With r2SCAN molecular dynamics, we obtain for the recoil ejection of SiF2(OH) from the surface of reconstructed amorphous SiO₂ with OH, plus 4.1 HF per nm² (15.33 eV center-of-mass recoil of SiF₂(OH) along the outward normal, with its Si atom 2.76 Å below the highest atom and 1 Si-O bond to the substrate, cell area 1.45 nm², T = 0 K, one trajectory) (remark: a learned potential made the glass) a force on the SiF₂(OH) group directed back towards the surface at 131.8 fs of 0.62 eV/Å, a force on the SiF₂(OH) group directed back towards the surface at 200.8 fs of 0.00 eV/Å, a force on the SiF₂(OH) group directed back towards the surface at 271.3 fs of 0.03 eV/Å, a force on the SiF₂(OH) group directed back towards the surface at 343.3 fs of 0.00 eV/Å, a force on the SiF₂(OH) group directed back towards the surface at 418.3 fs of 0.11 eV/Å and a force on the SiF₂(OH) group directed back towards the surface at 494.8 fs of 0.08 eV/Å.